compound  symmetry  theory  remark  E_mix (ref. Ba2Li2HfS5 and Ba2Ag2HfS5, both C2/m) [meV/atom]
Hf2AgLi3Ba4S10  P1  mBEEF  doubtful: it includes the strain energy of another functional's geometry  0.008